{"compound": "aqueous equilibrium N2H6²⁺ ⇌ N2H5⁺ + H⁺", "system": "ligand, in any protonation state: hydrazine", "method": "r2SCAN-D4/SMD//B3LYP-D4 with 12 explicit outer waters", "remark": "the method's mean absolute error on like measurements is 2.0 log units", "negative base-10 logarithm of the acid dissociation constant at 25 °C": -1.6}
{"compound": "freestanding rutile-type SnO2 (P42/mnm) nanosheet with (100) faces and a thickness of 3 cation layers", "system": "no adsorbates", "method": "one-shot HSE06 on r2SCAN+rVV10 orbitals and geometries", "remark": "not checked against measurements; a one-shot gap may be too wide; the k-mesh can miss a band edge", "electron affinity referenced to the mean vacuum level of the two surfaces [eV]": 5.94, "calculated energy band gap (counting any surface states) [eV]": 3.08}
{"compound": "gas-phase reaction In(NEtMe)3 → In(NHMe)(NEtMe)2 + C2H4", "method": "transition-state theory on ωB97M-V//PBE0-D3(BJ)", "remark": "not checked against measurements", "lg(k∞/s⁻¹) at T = 200 °C": -15.9, "lg(k∞/s⁻¹) at T = 300 °C": -10.8, "lg(k∞/s⁻¹) at T = 400 °C": -7.2}
{"compound": "a-InGaO (In:Ga = 1:5)", "system": "H atom (neighbours Ga at 1.75 Å (which has 3 O); nearest O at 2.58 and 2.80 Å; H at 0.936 Å) at an O vacancy holding two H (charge +1; as H2; the missing O was bonded to 1 In and 2 Ga; nearest metals Ga at 1.9 Å, Ga at 2.2 Å, In at 2.4 Å, Ga at 3.3 Å and Ga at 3.6 Å)", "method": "r2SCAN", "remark": "a learned potential made the glass; this form is never the stable one in HSE06", "site-projected s spin magnetisation (PAW sphere) [electrons]": 0.045}
{"compound": "gaseous SiOBr2", "system": "name: dibromooxosilicon", "method": "ωB97M-V//ωB97X-D3(BJ)", "O 2p character of the orbital vacated on vertical ionization [%]": 78, "Br 4p character of the orbital vacated on vertical ionization [%]": 18, "r.m.s. radius of the orbital that loses an electron on vertical ionisation [angstrom]": 1.6}
{"compound": "*(CH3)3CNH2 → *(CH3)3CNH + *H on Al3Ta(110) (Al-terminated)", "method": "RPBE//rev-vdW-DF2", "barrier height from the adsorbed reactant to the transition state [eV]": 1.29, "apparent activation energy relative to the gas-phase reactant [eV]": 0.85}
{"compound": "α-cristobalite SiO2(101) with 4.9 Si-H per nm²", "system": "etch step (*O)3SiH + HF(g) + HF(g) → (*O)3SiF + HF(g) + H2(g) (HF replacing H, with a second HF as the proton's relay), 1.63 nm² supercell", "method": "HSE06-D3(BJ)//r2SCAN+rVV10 with a CCSD(T) cluster correction", "remark": "r2SCAN+rVV10 missed its lab check on barriers", "reaction barrier measured from the adsorbed initial state [eV]": 1.79, "transition-state energy minus the sum of the isolated reactant energies [eV]": 1.21, "reverse barrier from the adsorbed products [eV]": 2.94}
{"compound": "rearranged model of amorphous Al2O3 with OH termination in which fluorine replaces 3.6 OH groups per square nanometer", "system": "reaction OH(surface) + 1/2 F2(g) → F(surface) + 1/2 O2(g) + 1/2 H2(g), surface unit cell of 1.11 nm²", "method": "r2SCAN+rVV10", "remark": "not checked against measurements; a rebuilt layer, which a real surface needn't reach; one patch of a glass that a learned potential made", "mean ΔE_rxn from zero up to this coverage [eV]": -0.86}
{"compound": "H interstitial near the amorphous SiO2/amorphous InGaZnO4 interface", "system": "4.1 Å from interface 2 in a-SiO2, bonded to 1 O for q = +1 and to 1 Si for q = -1", "method": "TASK", "remark": "one site in one model; one charge is only metastable; not converged with the cell's size; the same calculation in HSE06 missed its lab check", "(+1/-1) charge transition level above the VBM of amorphous InGaZnO4 [eV]": 2.58}
{"compound": "the reaction Al(CH3CH(CH2)CH3)3Cl* + RhCl2* → Al(CH3CH(CH2)CH3)2Cl* + Rh(CH3CH(CH2)CH3)Cl2* on Al/Rh-terminated RhAl(110)", "method": "r2SCAN+rVV10//rev-vdW-DF2", "remark": "this method puts whole depositions too far uphill; an adsorbate has partly split", "reaction energy for separately adsorbed reactants and products [eV]": -0.86}
{"compound": "otherwise hydrogen-covered silicon (001)-(2×1) surface with SB steps in the rebonded configuration", "system": "reaction Ge2H6(g) → GeH3* + GeH3* (dissociative adsorption) at two neighbouring rebonded atoms at a step's foot (bare Si and bare Si), surface cell area 4.73 nm²", "method": "transition-state theory on HSE06-D3(BJ)//r2SCAN+rVV10", "remark": "r2SCAN+rVV10 missed its lab check on barriers", "lg(r/s⁻¹) per free surface site, gas → TS, 1 Torr, 400 °C": 3.1, "lg(r/s⁻¹) per free surface site, gas → TS, 1 Torr, 600 °C": 2.8, "lg(r/s⁻¹) per free surface site, gas → TS, 1 Torr, 800 °C": 2.6, "lg(r/s⁻¹) per free surface site, gas → TS, 1 Torr, 1000 °C": 2.6, "log k (base 10, s⁻¹) referenced to the adsorbed state, T = 400 °C": 9.6, "log k (base 10, s⁻¹) referenced to the adsorbed state, T = 600 °C": 10.2}
{"compound": "the reaction SiH3N(CH3)2* → SiH2N(CH3)2* + H* on Si-terminated MnP-type RhSi(011) (axes b < a < c)", "method": "harmonic transition-state theory on optB88-vdW//rev-vdW-DF2", "remark": "the same calculation in rev-vdW-DF2 missed its lab check on barriers; it probably has a faster way to split", "log10 of the forward rate coefficient in s⁻¹ at 200 °C": 12.7, "log10 of the forward rate coefficient in s⁻¹ at 300 °C": 12.8, "log10 of the forward rate coefficient in s⁻¹ at 400 °C": 12.8, "log10 of the site-normalized backward rate constant in s⁻¹ at unit coverages, 300 °C": 5.4, "log10 of the reactive sticking coefficient at 300 °C": 0.0}
{"compound": "baddeleyite-type hafnium(IV) oxide", "system": "Te_{O} center, O sublattice position coordinated by 3 Hf atoms, mean separation 2.08 Å, total spin magnetization 1 μB (charge state +1), 0 μB (charge state 0)", "method": "HISS", "remark": "it has rearranged away from the named sites; one charge is never the lowest (negative U); this method missed its lab check", "ε(+/0) − Ev [eV]": 3.18, "donor ionization energy (+/0) [eV]": 3.40}
{"compound": "amorphous In-Ga-Zn oxide (In:Ga:Zn = 1:3:6)", "system": "O atom (bonded to 2 Ga and 2 Zn at 1.88 to 2.10 Å), defect-free, quenched sample 2", "method": "LAK on r2SCAN geometries", "remark": "such values missed their lab check; a learned potential made the glass", "¹⁷O quadrupolar coupling constant C_Q [MHz]": 2.76}
{"compound": "bare bixbyite Y2O3(111)", "system": "Cl atom (in ClMoO2; bonded to Mo, and to Y of the surface) of reacted MoO2Cl2 (split into ClMoO2 (on O and Y) and Cl (on Y)), coverage 0.52 per nm²", "method": "r2SCAN+rVV10", "remark": "other products may be lower", "interatomic distance between bonded Cl and Mo atoms [angstrom]": 2.45, "Cl(adsorbate)-Y(surface) bond distance [angstrom]": 2.88, "height h above the top non-H atom of the adsorbate-free slab [angstrom]": 2.0}
{"compound": "Zr(0001) substrate with a pseudomorphic Au coating", "method": "r2SCAN+rVV10", "biaxial misfit strain relative to the film's own fcc (111) plane (tensile positive) [%]": 11.5}
{"compound": "bare TiN(100)", "system": "reaction RuO4 → RuO3* + O* at a full inhibitor layer of acetylacetone (enol) (bound by Hacac → C5H7O2* + ½ H2; 3.4 per nm²), 1.78 nm² cell, gas at 10 Pa", "method": "transition-state theory on optB88-vdW//r2SCAN+rVV10", "remark": "not checked against measurements; each molecule is taken to wait as the bound ion; from a constrained structure, not a true saddle; its electronic state is in doubt; the adsorbed precursor is ionized, so this holds only at about one per cell; the rate leaves out the wait in a deeper state, so may be far too fast; the top may be a constrained point on the way into the layer; with estimated vibrations", "log10 of the net rate per site in s⁻¹ at 150 °C, ignoring competing reactions": -0.6, "log10 of the net rate per site in s⁻¹ at 250 °C, ignoring competing reactions": 1.8, "log10 of the net rate per site in s⁻¹ at 350 °C, ignoring competing reactions": 3.3}
{"compound": "low-density a-InGaZnO4 (ρ = 5.24 g/cm³)", "system": "Ga atom (bonded to 4 O at 1.81 to 1.85 Å) (the lower in coupling of 2 such), defect-free, melt-quenched sample 8", "method": "r2SCAN", "remark": "such values missed their lab check; a learned potential made the glass", "NQCC C_Q for Ga-71 [MHz]": -7.5, "electric field gradient asymmetry parameter": 0.80}
{"compound": "a (100) superlattice of rutile TiO2 and SiO2", "system": "1 and 3 cation planes in turn, stress-free, space group P2/m, the ideal rutile cell's axes, single domain at 0 K and fixed strain", "method": "PBEsol", "remark": "the same calculation in r2SCAN+rVV10 missed its lab check; undoped rutile TiO2 comes out much too soft", "Tr(ε_static)/3": 64.9, "static dielectric constant along the stacking direction": 16.4, "static k-value in the a direction": 16.4, "static relative permittivity along the b axis": 17.9, "c-axis static κ": 160}
{"compound": "adsorbate-free W(110) surface", "system": "ordered monolayer of the thiol C11H22S (R-SH → RS* + ½ H2, R = undec-10-enyl), grafting density 3.54 molecules/nm², 1 per simulation cell", "method": "r2SCAN+rVV10 on rev-vdW-DF2 geometries", "remark": "this kind of calculation missed its lab check; such changes were mostly too negative", "ΔΦ [eV]": -1.65}
{"compound": "4H-carborundum", "system": "(v_{C}–O_{C}) defect complex, 4H polytype, charge +1, spin 1/2, on the hexagonal site of C and the quasi-cubic site of C, about Cs symmetry, nucleus: Si with 4 C at 1.88 to 1.90 Å, 3.06 Å from the atom with the most spin, mean of 2 alike", "method": "PBEsol on HSE06 geometries", "remark": "the isotropic part lacks core polarization", "A_iso(²⁹Si) [MHz]": -20.8, "b(²⁹Si) (A∥ = a + 2b) [MHz]": -2.35}
{"compound": "wurtzite aluminium nitride", "system": "Al_{N} center, charge 0, spin 1, about C3v symmetry, nucleus: N with 4 Al at 1.87 to 1.92 Å, 3.17 Å from the atom with the most spin, mean of 6 alike", "method": "HSE06", "¹⁴N A-tensor eigenvalue of smallest magnitude [MHz]": 7.24, "¹⁴N principal hyperfine coupling constant (middle by magnitude) [MHz]": 7.29, "largest-magnitude principal component of the nitrogen-14 hyperfine interaction [MHz]": 11.9, "core polarisation term of the ¹⁴N isotropic HFCC [MHz]": -1.35}
{"compound": "Ru(0001) (clean surface)", "system": "inhibitor layer of 3-hexyne (bound by hexyne → C6H9* + ½ H2), 1.57 nm² supercell, coverage of 0.6 molecules/nm²", "method": "r2SCAN+rVV10", "work function [eV]": 4.58}
{"compound": "gaseous MnCl(CO)5⁻", "system": "doublet, anion of: pentacarbonylchloromanganese", "method": "ωB97X-D3(BJ)", "Hirshfeld spin population per carbonyl ligand (minimum value)": 0.00, "maximum Hirshfeld spin on an individual carbonyl ligand": 0.07}
{"compound": "beta-Si3N4", "space_group": "P63/m", "system": "Mg on Si's site next to interstitial H, charge -1, C1 symmetry, local vibrational mode: the 2nd highest of 3 found about its light atoms, a bend or wag of H across its bond to N", "method": "r2SCAN", "remark": "further local modes may be missing", "ν_harm(¹⁵N) − ν_harm(¹⁴N) for substitution of one N at a distance of 1.04 Å from the defect H [1/cm]": -3.6}
{"compound": "amorphous In-Ga-Zn oxide (In:Ga:Zn = 2:1:1)", "system": "O atom (bonded to 4 In; 3.99 Å from the defect) at an O vacancy (charge 0; the missing O was bonded to 3 In and 1 Zn; nearest metals Zn at 1.7 Å, In at 2.1 Å, In at 2.1 Å, In at 2.6 Å and In at 3.5 Å)", "method": "LAK on r2SCAN geometries", "remark": "such values missed their lab check; a learned potential made the glass", "¹⁷O quadrupolar coupling constant C_Q [MHz]": 2.78}
{"compound": "alpha-vanadium hemicarbide", "system": "r2SCAN-optimized geometry with lattice parameters a < c < b", "method": "PBEsol + Boltzmann transport with a constant mean free path", "remark": "the same calculation in r2SCAN missed its lab check", "Hall carrier concentration nH at 295 K (from the magnitude of the mean RH) [×10²² cm⁻³]": 1.30, "Hall mobility at 295 K normalized to a 1 nm mean free path [cm² V⁻¹ s⁻¹]": 2.61}
{"compound": "the gas-phase reaction Hf(CH3O)(MeCp)2(CH3) + Si(NH2)4 → Hf(CH3O)(MeCp)2(NH2) + Si(CH3)(NH2)3", "system": "second reactant: a molecular model of an amino group; surface modeled: silicon nitride", "method": "ωB97X-D3(BJ)", "change in entropy from reactants to products at 298 K and 1 bar [J/(mol K)]": 19.5, "zero-point vibrational energy contribution to the heat of reaction [kJ mol⁻¹]": -2.1}
{"compound": "antiparallel bilayer of ZrSe2 on GaSe midway between AbbA BaC and AbbA CbA stacking", "system": "site letters run upward, cations lowercase and anions uppercase, layers constrained to equal in-plane lattice constants", "method": "LDA", "remark": "not checked against measurements", "total energy minus that of the AbbA BaC structure [meV per unit cell]": 0.95, "vdW gap d_vdW (atomic plane to atomic plane) [angstrom]": 3.088, "potential step ΔV (upper minus lower vacuum) [mV]": -132.5}
{"compound": "amorphous In-Ga-Zn oxide (In:Ga:Zn = 2:2:1)", "system": "In atom (bonded to 6 O; 2.67 Å from the defect) at interstitial H (charge -1; as a hydroxyl; nearest metals In at 2.5 Å, In at 2.7 Å, Ga at 2.8 Å, In at 2.8 Å and In at 2.9 Å)", "method": "HSE06 on r2SCAN geometries", "remark": "such values missed their lab check, which had only other elements; a learned potential made the glass; metals trap two of the electrons, and in HSE06 such forms are almost never as stable as charge +1", "indium-115 quadrupolar coupling C_Q [MHz]": 103}
{"compound": "the reaction HCOOH* → COOH* + H* on Mo(110) precovered with 1.7 PhEt per nm²", "system": "1.75 nm² cell, PhEt: ethylbenzene", "method": "RPBE//rev-vdW-DF2", "remark": "the barrier may be too high, as the path starts above the reactants' lowest state; the search may have missed a lower arrangement of the layer; the clean surface's cell may differ in width", "transition-state destabilization relative to the clean surface, both energies referenced to the gas (positive = less stable) [eV]": 0.14}
{"compound": "loss of one H atom from adsorbed CHNH2 to the surface, forming CHNH* and H*, on Si-terminated TiSi2 (C54) (111)", "method": "rev-vdW-DF2", "remark": "not checked against measurements", "reaction energy for separately adsorbed reactants and products [eV]": -0.45}